formula, symmetry, case, experimental value, functional, theoretical band gap [eV]
monoclinic BiSbV2O8, "P2, No. 3", -, -, HSE06, 3.61
cubic YTiAl4, "F-43m, No. 216", on the lattice of YScAl4, -, HSE06, 0.00
LiI, P-3m1, "+1% uniaxial strain along [1-100], other dimensions held", unstrained LiI (Fm-3m): band gap 5.9 eV, r2SCAN+D3(BJ), 4.79
trigonal TiMo3Se2Te6, "P3m1, No. 156", +2% uniaxial strain along [1-100], -, r2SCAN+rVV10, 0.00